Calculated properties

formula  space group  case  functional  remark  formation energy [eV]
Cs2ThCl6  P-3m1  neutral Cl monovacancy, 27-atom host supercell, chemical potentials taken from the elemental phases  r²SCAN+rVV10  doubtful: it includes the strain energy of another functional's geometry  4.77
TaWMo3N5  P3m1  neutral N monovacancy (site 3 of 5), 40-atom host supercell, chemical potentials taken from the elemental phases  SevenNet-0 (machine-learned potential)  -  2.10
Hf2Rh6C  Fm-3m  neutral H interstitial, 36-atom host supercell, chemical potentials taken from the elemental phases  MACE-MPA-0 (machine-learned potential)  -  0.28
Au5GaSn4  P1  neutral Sn-on-Au antisite (site 5 of 5), 30-atom cell, from the pure elements  optB88-vdW  doubtful: it includes the strain energy of another functional's geometry  1.06
MgMnO2  P21/m  neutral O interstitial, 32-atom host supercell, chemical potentials taken from the elemental phases  GGA-PBEsol  -  1.79
La2WO6  P21/c  neutral H interstitial, 36-atom host supercell, chemical potentials taken from the elemental phases  GGA-PBEsol  -  0.50
SiSn  Pmm2  neutral Si monovacancy (site 3 of 6), supercell size: 24 atoms, chemical potential limit: Si-rich  SevenNet-0 (machine-learned potential)  doubtful: it relaxed to a cell whose proportions differ from the given one's by over 8%  -0.05
La3YGa4  P4/mmm  neutral antisite Ga on the La sublattice (8-fold site), 32-atom host supercell, chemical potentials taken from the elemental phases  r²SCAN+SOC  doubtful: it includes the strain energy of another functional's geometry  1.41
Ag2Cu3Al2  R3m  neutral C interstitial, 28-atom host supercell, chemical potentials taken from the elemental phases  MACE-MPA-0 (machine-learned potential)  -  1.83
LaNb2Ni9  C2/m  neutral Ni vacancy (10-fold site), 36-atom cell, from the pure elements  vdW-DF  doubtful: it includes the strain energy of another functional's geometry  1.31
FeCo8Ni3  P-31m  neutral antisite Co on the Ni sublattice (site 2 of 2), 36-atom host supercell, chemical potentials taken from the elemental phases  PET-OMat-S (machine-learned potential)  -  -0.03
Ba4RhO6  I4/mmm  neutral O monovacancy (next to 6 Ba), 33-atom host supercell, chemical potentials taken from the elemental phases  HSE  doubtful: it includes the strain energy of another functional's geometry  2.60